First-principles data

Compound; Symmetry; Case; Theory; Remark; Result
LiFePO4; Pnma; -; HSE06 (on a learned potential's structures, which DFT didn't relax again where its forces were small, with any size correction from that potential's own relaxations, and in HSE06's lattice); -; migration barrier for Li by vacancies along the easiest path, by HSE06 0.31 eV
BeCdS2; P212121, #19; -; r2SCAN+rVV10; -; formation energy -0.9 eV/atom
Ni2ZrEr2; P-1, #2; -; DFT-r2SCAN; 4f moments left out; net magnetic moment 0.0 μB/atom
BaSiSe3; Pnma; -; DFT-r2SCAN; -; bulk modulus 35 GPa
SnTaO3; C2; -; DFT-r2SCAN; -; "shear modulus 37 GPa; Young's modulus 95 GPa"
In4HgGe4Si5As6; Cc, #9; -; DFT-r2SCAN; -; calculated band gap 0.6 eV
Ga7Cs3Si6Sb4; F-43m, #216; -; DFT-HSE06; -; calculated least direct gap 0.82 eV
Zr2YN; Cmmm, #65; -; DFT-r2SCAN; -; "density 5.95 g/cm³; energy above competing phases 84 meV/atom; cohesive energy 6.02 eV/atom; states at Fermi level 0.84 per eV per atom"
SnInPd6B; F-43m, #216; -; DFT-r2SCAN; -; formation energy -0.5 eV/atom
ScMg2CaSrLiN4; P21/m, #11; -; an estimate of Ce³⁺'s light (r2SCAN+U ΔSCF and a learned potential's force constants, scaled to measurement); -; estimated energy of Ce³⁺'s 5d-4f emission 1.46 eV
cubic antiperovskite SnSr3O; -; -; r2SCAN+rVV10; -; volume 27 Å³/atom
K2Br (10-13); P63/mmc, #194; -; DFT-r2SCAN; -; work function 2.2 eV
LuCoGa; Pnma; (211) surface; DFT-r2SCAN; -; work function 3.9 eV
YBiW2O9; C2/c; -; DFT-r2SCAN; -; "shear modulus 28 GPa; Young's modulus 70 GPa"
Ti3BiO6; P-1, #2; -; DFT-r2SCAN; -; "density 4.90 g/cm³; energy above competing phases 79 meV/atom; cohesive energy 6.25 eV/atom; states at Fermi level 0.16 per eV per atom"
SrN; C2/m; -; r2SCAN+rVV10; -; volume 21 Å³/atom
ScTbCaO4; Pnma, #62; missing O atom; the study of a defect (r2SCAN, against HSE06's band edges); -; mid-gap formation energy of an O vacancy at the oxygen-poor limit -2.00 eV
Th2Co14B; P42/mnm; -; DFT-r2SCAN; -; "largest atomic moment 1.92 μB; magnetisation 1.07 T; size of the spin polarisation at Fermi level 43 %; lead of parallel spins over the best other order 10 meV per magnetic atom"
Sc5Hf2Ta3Os10; R-3m; (11-23) surface; DFT-r2SCAN; -; surface energy 3.0 J/m2
Co5FeSi2; P4/mmm, #123; -; DFT-r2SCAN; -; volume 11 Å³/atom
Pb3Ga2Hf6C3; R-3m, #166; -; DFT-r2SCAN; -; formation energy -0.7 eV/atom
Cd5HgLi12S12; C2, #5; -; derived from HSE06, and from the study of doping limits (r2SCAN+rVV10, against HSE06's band edges); -; span between the two doping limits 0.89 eV
CaUO4; R-3m; -; r2SCAN+rVV10; -; "shear modulus 70.3 GPa; Young's modulus 184 GPa"
MgCu2SiSe3S; Pmn21, #31; -; r2SCAN+rVV10; -; "density 4.47 g/cm³; energy above competing phases 22 meV/atom; cohesive energy 3.94 eV/atom"